First-principles data

PET-OMAD-S (machine-learned potential) predicts that Ga3Al3Sb2PAs3 in No. 8 has a shear modulus (VRH average) of 34.94 GPa, a Hill-averaged Young's modulus of 88.16 GPa, a highest Γ-point phonon frequency of the simulation cell of 368.2 cm^-1, a mixing enthalpy with respect to R3m GaAlPAs and R3m GaAlSbAs of 0.086 meV per atom, a ν_VRH of 0.262 and a Vickers hardness (empirical model) of 5.276 GPa.
HISS predicts that a (10-10) film of Y3NiIn5 (about 13 Å thick (on the ordered crystal's own axes), with Ga for the outermost In) has a calculated bandgap of 0.0 eV.
HSE06 predicts that a Cu dopant on a Pd site (4-fold site) in Sr2Pd3ZnSi4 in No. 21 (1 in 9) has a substitution energy E_sub of 1.2 eV.
PBEsol predicts that a (100)-oriented surface of SrAu2Zn2 in No. 129 (4.5 Å film) has a specific surface energy of 0.8 J/m2.
r2SCAN predicts that a (10-10)-oriented surface of MnPdS2 in No. 166 (5.4 Å film) has a D(E) averaged from about 0.2 eV below to about 0.2 eV above EF of 0.366 states/eV per atom, a near-EF spin polarization of 32.81 % and a highest spin magnetic moment among all atomic sites of 3.638 Bohr magnetons.
PET-OMat-S+D3(BJ) (machine-learned potential) predicts that Mg2VI6 in No. 162 has a formation energy per atom of -1.2 eV per atom.
r2SCAN predicts that a (100)-cut slab of PtZn3 (about 8 Å thick, with Ni for the outermost Pt) (remark: doubtful) has a work function Φ of 4.4 eV.
MS1 predicts that a neutral missing O atom (site 2 of 4) in SrNb7O9 in No. 123 (34-atom cell, from the pure elements) (remark: doubtful: it includes the strain energy of another functional's geometry) has a formation enthalpy of 6.1 eV.
PET-OMat-S (machine-learned potential) gives a Pt dopant on a Pd site in VPd2Ag in No. 123 (1 in 16) a substitution energy E_sub of -0.4 eV.
PBEsol predicts that an O dopant on a N site (site 2 of 2) in Ta2CN in No. 187 (8.33% O) has a D(E) averaged from about 0.4 eV below to about 0.4 eV above EF of 0.462 states/eV per atom.
N12-SX predicts that a neutral missing Si atom in Tl2HgSiSe4 in No. 121 (32-atom cell) has a calculated widest DOS gap near the Fermi level EF of 1.281 eV and a calculated E_LUMO − E_HOMO of 1.281 eV.
PBEsol predicts that MoCr4 in No. 87 has a mean atomic volume of 12 Å³/atom.
MVS predicts that Zr2Ti3NbN6 in Pm has a D(E) averaged from about 0.4 eV below to about 0.4 eV above EF of 0.382 states/eV per atom.
PBEsol gives a (010)-oriented surface of CoPt6Ni5 in No. 65 (17.1 Å film) a specific surface energy of 2.4 J/m2.
PBEsol+DMFT predicts that TaMnPt2 in No. 123 has a maximum dynamically screened moment of a d shell in the paramagnetic state of 2.105 Bohr magnetons and a largest instantaneous d-electron local moment of 2.751 Bohr magnetons.
DD-RSH-CAM predicts that a Bi dopant on a Cd site in RbCdZrF7 in No. 63 (1 in 4) has a calculated widest DOS gap near the Fermi level EF of 5.019 eV, a calculated E_LUMO − E_HOMO of 4.577 eV, a net spin magnetic moment per cell of 1 Bohr magnetons and a highest spin magnetic moment among all atomic sites of 0.246 Bohr magnetons.
HSE06 predicts that a neutral missing O atom (site 2 of 4) in LiScAs2O7 in No. 5 (33-atom cell) has a calculated widest DOS gap near the Fermi level EF of 5.080 eV and a calculated E_LUMO − E_HOMO of 5.080 eV.
r2SCAN+D3(BJ) predicts that a Cl dopant on a S site (site 1 of 2) in chromium disulfide (CrS2) in No. 160 (1 in 32) (remark: doubtful: the moment doesn't fit the electron count, so bands are partly filled on this k-mesh) has a calculated E_LUMO − E_HOMO of 0.000 eV.
r2SCAN predicts that a (100)-oriented surface of dimagnesium tricarbide (Mg2C3) in No. 12 (4.7 Å film) has a calculated bandgap of 1.7 eV.
PET-MAD-S 1.6 (machine-learned potential) predicts that Ga2S5 in No. 87 has a shear modulus (VRH average) of 28.79 GPa, a Hill-averaged Young's modulus of 65.92 GPa, a stiffness matrix element C11 of 71.91 GPa, a stiffness matrix element C12 of -10.81 GPa, a stiffness matrix element C13 of 15.94 GPa and a stiffness matrix element C33 of 113.1 GPa.
r2SCAN predicts that a (100)-oriented surface of Zr2ZnAl in No. 139 (10.7 Å film) has a D(E) averaged from about 0.2 eV below to about 0.2 eV above EF of 0.918 states/eV per atom.
r2SCAN+D3(BJ)-ATM predicts that S substituting for O (site 7 of 9) in YLuO3 in Cm (1 in 18) has a substitution energy E_sub of 4.6 eV.
HSEsol gives a neutral missing Sn atom in RhSn4 in No. 12 (30-atom cell) a D(E) averaged from about 0.4 eV below to about 0.4 eV above EF of 0.377 states/eV per atom.
DD-RSH-CAM predicts that a neutral missing Sr atom in lithium strontium orthosilicate (Li2SrSiO4) in No. 121 (32-atom cell) has a calculated widest DOS gap near the Fermi level EF of 5.248 eV, a calculated E_LUMO − E_HOMO of 2.679 eV, a net spin magnetic moment per cell of 2 Bohr magnetons and a highest spin magnetic moment among all atomic sites of 0.461 Bohr magnetons.